Computed values

- Ti6CuTe2 in P-62m: DFT-HSE06 energy of formation -0.40 eV/atom
- SiSn(11-20) in P63mc, No. 186, 6.3 Å film, hydrogen-capped: DFT-r2SCAN electron affinity 2.97 eV
- Mg3PtAu2 in P4/mmm: PET-MAD-S 1.6 (machine-learned potential) energy of formation -0.70 eV/atom
- Al4Ir5Zn(110) in P4/mmm, No. 123, 8.4 Å film: DFT-r2SCAN mean distance to the nearest neighbour 2.535 Å, distance between the film's outermost nuclei 6.625 Å, shortest distance between two atoms 2.488 Å